MgSnO3 (C2/m), (001) surface, 6.0 Å film | PBEsol | EA 4.79 eV
Hf₂SnSr₃O₉ (No. 65) | PBE | electron effective mass 0.46 m0